Simulation summary

methylated amorphous SiO2 (a model of SiOCH), with 2.8 Si-CH3 and 1.4 OH per nm², MoCl5 adsorbed on a full inhibitor layer of bis(dimethylamino)dimethylsilane (bound by SiMe2(NMe2)2 + H* → SiC4H12N* + C2H7N; 0.7 per nm²), 1.45 nm² cell by transition-state theory on r²SCAN+rVV10 (remark: not checked against measurements; one patch of a glass that a learned potential made; the adsorbed precursor is ionized, so this holds only at about one per cell; the slab may have a lower form; with estimated vibrations) => Arrhenius parameter Ea of molecular desorption at 400 °C 0.73 eV, log10 of the pre-exponential for desorption of the adsorbed molecule without reaction, in s⁻¹, at 400 °C 16.5, log10(k_des/s⁻¹) for molecular desorption at 250 °C 9.5, log10(k_des/s⁻¹) for molecular desorption at 400 °C 11.1, log10(k_des/s⁻¹) for molecular desorption at 550 °C 12.1
β-Si3N4(0001) with 6.0 OH and 6.0 NH per nm², carrying the product of O-H* + Ru(EtCp)2 → O-Ru(EtCp)* + EtCpH, H2 adsorbed, 1.50 nm² surface unit cell by transition-state theory on optB88-vdW//r²SCAN+rVV10 (remark: not checked against measurements; includes a rearrangement of the surface; the slab has a lower form) => Arrhenius parameter Ea of molecular desorption at 250 °C 0.32 eV, log10(k_des/s⁻¹) for molecular desorption at 150 °C 11.3, log10(k_des/s⁻¹) for molecular desorption at 250 °C 12.0, log10(k_des/s⁻¹) for molecular desorption at 350 °C 12.5, log10(k_des/s⁻¹) for molecular desorption at 450 °C 12.9